DFT results

r2SCAN+rVV10 gives tetragonal Be2 P4 Si1 Sn1 in I$\bar{4}$ a ΔE$_{f}$ of -0.36 eV/atom.
optB88-vdW predicts that monoclinic Li2 Se1 Sn1 Te3 Zn1 in Cm (remark: doubtful: it includes the strain energy of another functional's geometry) has a ΔE$_{f}$ of -0.63 eV/atom.
hybrid DFT (HSE06) predicts that PtCoGeSi in Pmn21 has a ΔE$_{f}$ of -0.44 eV/atom.
r2SCAN+D3(BJ)+SOC predicts that Cs2ZrCl6 in P-3m1 has a ΔE$_{f}$ of -2.39 eV/atom. In experiments on Cs2ZrCl6 (Fm-3m), the formation enthalpy is -1992 kJ/mol (298 K).
DFT (LDA) gives tetragonal Mg1 O1 Sc2 Zr1 in P4/mmm a ΔE$_{f}$ of -1.39 eV/atom.
RPA@PBEsol gives cubic Cu3 Ti1 in Pm$\bar{3}$m (remark: doubtful: it includes the strain energy of another functional's geometry) a ΔE$_{f}$ of 0.11 eV/atom.
PET-OMat-S (machine-learned potential) predicts that tetragonal ordered CdSe$_{0.5}$Te$_{0.5}$ in I$\bar{4}$2d has a ΔE$_{f}$ of -0.54 eV/atom.
MACE-MPA-0 (machine-learned potential) predicts that orthorhombic O4 Rb2 Sb1 Tl1 in Imm2 has a ΔE$_{f}$ of -1.50 eV/atom.
DFT (r2SCAN) gives tetragonal Pt3 Ta1 in P4/mmm a ΔE$_{f}$ of -0.48 eV/atom.
DFT (PBEsol) predicts that RuAu3 in Cmmm has a ΔE$_{f}$ of 0.32 eV/atom.
DFT (LDA) gives tetragonal Ge1 In1 Ru3 Si1 in I4/mmm (remark: doubtful: it includes the strain energy of another functional's geometry) a ΔE$_{f}$ of -0.31 eV/atom.
OFR2 predicts that orthorhombic As1 Au1 in Imma has a ΔE$_{f}$ of 0.04 eV/atom.
DFT (r2SCAN) predicts that tetragonal As1 O4 Sc1 in I4$_{1}$/a has a ΔE$_{f}$ of -2.47 eV/atom.
SevenNet-0 (machine-learned potential) predicts that orthorhombic Ca2 Cd1 S1 Te2 in Immm has a ΔE$_{f}$ of -1.32 eV/atom.
DFT (PBEsol) predicts that trigonal C1 Ta2 in P$\bar{3}$1m has a ΔE$_{f}$ of -0.62 eV/atom. Experiment gives C1 Ta2 (cph metal sublattice) a formation enthalpy of -210 kJ/mol (298 K).
hybrid DFT (HSE06) predicts that tetragonal ordered RhGa$_{0.25}$Al$_{0.75}$ in P4/mmm (remark: doubtful: it includes the strain energy of another functional's geometry) has a ΔE$_{f}$ of -1.25 eV/atom.